Calculated properties

crystal; case; theory; remark; ΔE_sol (host + rutile TiO2 → doped host + monoclinic HfO2) [eV per Ti]; change in the vacuum level difference across the slab relative to the undoped slab (surface closer to the dopants minus surface farther away) [eV]
m-Hf0.5Zr0.5O2 (111) slab in vacuum (P21/c, 6 cation layers); Hf and Zr in alternate planes, bare, doped with 1 Ti for Hf per 49 Å² cell, dopants in the outermost cation layer; LDA on r²SCAN+rVV10 geometries; not checked against measurements; -0.110; 0.23